formula, space group, case, theory, remark, result
BaCuSnO₄, No. 107, under 2.5 GPa pressure, PBE+D3(BJ), doubtful, D(E) averaged from about 0.2 eV below to about 0.2 eV above E_F 0.139 states/eV per atom
Ag₃Sn, No. 225, -, LAK, -, D(E) averaged from about 0.2 eV below to about 0.2 eV above E_F 0.214 states/eV per atom; average Fermi velocity 12.69 10⁵ m/s